Q: What does PBEsol ΔSCF on r2SCAN+rVV10 geometries give for an O atom (in a molecule with no bond to the surface; bonded to C; accepting 2 H bonds from O) of intact adsorbed acetylacetone (enol) on silylated SiO₂ (α-cristobalite, (101) face) with 2.4 –OSi(CH₃)₃ and 2.4 residual OH per nm² (coverage 0.61 per nm²) (remark: not checked against measurements; one of several forms of this termination; at best metastable, as a reacted form is lower)?
A: The core-level O 1s binding-energy shift (relative to O bonded to C in gaseous Hacac) is -0.34 eV.

Task: estimate the r2SCAN-D4//ωB97X-D3(BJ) result for the gas-phase dissociative electron attachment e⁻ + RhCp(CO)(N2) → RhCp(N2)⁻ + CO (remark: not checked against measurements).
Answer: thermochemical threshold energy at 0 K 1.12 eV

Q: What does PBEsol + non-self-consistent spin-orbit coupling on rescaled r2SCAN geometries give for a freestanding 1.11-nm-thick (111)-oriented thin film of iridium (Ir) (space group #225) (5 atomic layers, with 7.8 N atoms/nm² adsorbed in an ordered layer on the top face, 300 K, current along [10-1]) (remark: not checked against measurements)?
A: The ballistic conductance per width is 18.3 G₀/nm, the ballistic conductance per cross-sectional area is 1.28 ×10¹⁵ S/m², the ratio to the bulk's ballistic conductance per area is 0.661, the ratio to the bulk's conductivity (at the same constant relaxation time) is 0.405 and the ratio to the clean film's ballistic conductance (along the same crystal direction) is 0.723.

Task: estimate the HSE06 on r2SCAN+rVV10 geometries result for antipolar orthorhombic (Pbca) Hf0.5Zr0.5O2 with Mg on 3.12% of the cation sites and compensating vacancies on 1.56% of the O sites (clamped to the polar phase's (111) plane at +2% biaxial strain, in its own lowest orientation, one quasi-random Zr16Hf15MgO63 cell) (remark: not checked against measurements).
Answer: energy relative to the polar Pca21 film 4.5 meV per formula unit

Task: estimate the HSE result for a Fe dopant on a Hf site (Fe(Hf)) in monoclinic hafnium dioxide (space group #14) (charge -1, spin 5/2, about C1 symmetry, nucleus: O with 1 Fe at 1.96 Å and 2 Hf at 2.02 to 2.11 Å, 1.96 Å from the atom with the most spin).
Answer: principal ¹⁷O hyperfine value (smallest in size) -10.8 MHz, principal ¹⁷O hyperfine value (middle in size) -12.3 MHz, principal ¹⁷O hyperfine value (largest in size) -20.2 MHz and core-polarization part of the isotropic ¹⁷O hyperfine coupling 3.73 MHz

Task: estimate the transition-state theory on optB88-vdW//r2SCAN+rVV10 result for the reaction [C4H9S]* + Ru(tmm)(CO)3 → [C4H9S]Ru(tmm)(CO)2* + CO (Ru(tmm)(CO)3 = tricarbonyl(trimethylenemethane)ruthenium) at a full inhibitor layer of butanethiol (bound by BuSH → C4H9S* + ½ H2; 5.4 per nm²), less one molecule per cell, on Pt (111), bare (1.67 nm² cell, gas at 10 Pa) (remark: not checked against measurements; from a constrained structure, not a true saddle; the true top may be higher; with estimated vibrations).
Answer: log10 of the rate constant of the reaction from the adsorbed state in s⁻¹ (250 °C) -11.2

Task: estimate the r2SCAN+rVV10 on rescaled PBEsol geometries result for the (3 3 2̄) face of tungsten silicide (WSi₂) (C11b structure, unreconstructed, vicinal to (110), lowest-energy edge termination in PBEsol at midway chemical potentials, whose least coordinated atom is Si with 5 neighbours, with 1 more Si atom per period than the crystal and its terraces would have) (remark: not checked against measurements).
Answer: work function 4.37 eV

Task: estimate the ωB97M-V//ωB97X-D3(BJ) result for the gas-phase dissociation BCl2(OPh)⁺ → BCl(OPh) + Cl⁺ (remark: not checked against measurements).
Answer: dissociation energy at 0 K 9.47 eV